Simulation summary

the reaction AlHF2* → AlHF* + F* on Al/Ni-terminated NiAl(110) / rev-vdW-DF2 / Al-F distance in the transition state (breaking bond) 2.65 Å / magnitude of the transition state's imaginary frequency (rigid slab) 62 cm-1 / net Bader charge on the adsorbate in the transition state -0.26 e / zero-point correction to the forward barrier -0.04 eV
Cl/Si(001)-(2×1), band of the Si-Cl stretch of Cl bonded to Si (mixed with the Si-Si stretch of Si bonded to three Cl and Si; one mode per cell) at the reacting site after the step SiCl2(g) + Cl* → SiCl3* (at a surface Si atom), cell area 2.4 nm² / DFT (PBEsol) (remark: the product may have lower forms) / harmonic wavenumber 523 cm-1
gas-phase dissociative ionization e⁻ + nBu → CH3CH2CH2CH + H⁺ + 2 e⁻, parent molecule: butyl radical / B2GP-PLYP-D3(BJ)//ωB97X-D3(BJ) (remark: not checked against measurements; a ground state's spin is unsure) / thermochemical threshold energy at 0 K 18.10 eV
Al(N(CH3)2)F on the Al-terminated Al3Ti(110) surface / rev-vdW-DF2 (remark: this method missed its lab check) / formation energy (against Al(s), CH4(g), NH3(g), HF(g) and H2(g)) -1.47 eV
P42/nmc-phase Hf0.5Zr0.5O2 whose cation sites are 6.25% Gd and whose O sites are 1.56% vacant, the vacancies compensating the dopant, epitaxial constraint: polar phase (001), biaxial strain -1%, orientation of lowest energy for this phase, 1 SQS, Hf15Zr15Gd2O63 / DFT (PBEsol) (remark: not checked against measurements; the tetragonal cell is distorted, and is tetragonal only on average) / shortest edge of the pseudocubic cell 5.002 Å / middle edge of the pseudocubic cell 5.181 Å / longest edge of the pseudocubic cell 5.207 Å
bcc Mo(110) / 4 atomic planes of fcc Rh(111) / bcc Mo(110) junction, bottom-to-top order, 5:6:5 commensurate interface supercell (surface cells per layer), max. strain 2.8%, layer-to-layer twist of close-packed rows 19°, then 19° / r2SCAN + Landauer transport (remark: this method missed its lab check on sharp joins of pure metals; an idealized interface) / specific resistance 1.73 fΩ m² / mean electron reflection probability 66.0 % / Landauer conductance per area 0.3817 ×10¹⁵ S/m²
TiN (space group Fm-3m), in compression along [111], other stresses relaxed / DFT (r2SCAN) / volume change (at 21% compressive strain) -7.5 % / volume change (at 22% compressive strain) -7.5 %
bare Pt(111), O atom (in O3Ru; bonded to Ru, and to Pt of the surface; one of 2 alike) of the adsorbed product of the step RuO4 → RuO3* + O*, coverage 0.94 per nm² / PBEsol ΔSCF on r2SCAN+rVV10 geometries (remark: its lab check passed, but had no case like this; the program warned about the relaxation's electronic state; the product may have lower forms) / core-level O 1s binding energy (from the Fermi level, calibrated to one measured line) 530.09 eV
gas-phase N2H4 activation by RhCl(CO) through oxidative addition to yield Rh(NH2)2Cl(CO) / CCSD(T)//ωB97X-D3(BJ) (remark: the same calculation in ωB97M-V missed its lab check on activation energies; part of the path wasn't followed, so the barrier may be higher; a far lower saddle may exist; its basis overbinds saddles with such heavy atoms, so the barrier is probably too low) / transition-state enthalpy at 298 K (relative to the separated reactants, triplet path) 41.7 kJ/mol
S/NiSi2(111), Si-terminated, CaF2-type substrate, one adsorbed S atom per cell, terminated with the top layer 0.78 Å above the next ((Ni)) layer, surface cell area 151 Å² / r2SCAN + Boltzmann transport (remark: this method missed its lab check on pure metals) / diffuseness 1 - p of electron scattering (share of drift momentum lost, 0 if specular) 0.518 / added resistivity times thickness per surface of a thick film 15.71 μΩ cm nm / diffuse-scattering cross-section per defect 3.5 Å² / rise in resistivity times thickness over the clean surface's, scaled to one defect per nm² 1.05 μΩ cm nm
monoclinic hafnium oxide (space group P2_1/c, no. 14), substitutional N impurity at the O site, charge 0, spin 1/2, on the O site with 3 Hf at a mean 2.08 Å, about C1 symmetry, nucleus: Hf with 6 O at 2.05 to 2.27 Å and 1 N at 2.11 Å, 2.11 Å from the atom with the most spin / DD-PBE0 on HSE06 geometries (remark: this charge is never the stable one) / net spin on the atom (in its Voronoi cell) 0.006 electrons
AlMe3 adsorbed on α-cristobalite SiO2(101) with 4.9 F per nm², coverage 0.61 per nm², intact / RPBE-D3//r2SCAN+rVV10 (remark: not checked against measurements; counts from the monomer, though the vapour can be largely dimers) / adsorption energy (negative if bound) -0.38 eV
gaseous SiH3(iPr-amd), name: (N,N'-diisopropylacetamidinato)silane / PBE0-D3(BJ)//ωB97X-D3(BJ) (remark: not checked against measurements; the ion is at best metastable) / anion vertical detachment energy 0.74 eV
gas-phase reaction CH3F → CH3 + F / a collision-limit estimate on ωB97M-V//PBE0-D3(BJ) with Lindemann falloff (remark: not checked against measurements) / log10 of an upper bound on the rate constant in s⁻¹ (300 °C, in 100 Pa of N2) -28.4
beta-Si3N4 (space group P63/m), O on N's site next to interstitial O, charge -1, on the N site with 3 Si at 1.73 Å, atom: Si with 1 O at 1.61 Å and 3 N at 1.73 to 1.75 Å, part of the defect / DFT (r2SCAN) / Bader charge of Si (ground state) 3.10 e / change in the Bader charge of Si (from the perfect crystal) 0.02 e
amorphous oxide of In and Ga in the atomic ratio 3:1, O atom (neighbours Ga at 2.00 Å (which has 5 O), In at 2.09 Å (5 O), In at 2.14 Å (6 O), In at 2.18 Å (5 O)), pristine structure from quench run 1, 1 eV line broadening, absolute energy scale set by the measured peak of ZnO / LAK with a full core hole on r2SCAN geometries (remark: not checked against measurements; a learned potential made the glass) / peak cross-section of the O K-edge absorption (1st of 3 peaks) 0.83 Mb / peak cross-section of the O K-edge absorption (2nd of 3 peaks) 0.67 Mb / peak cross-section of the O K-edge absorption (3rd of 3 peaks) 0.73 Mb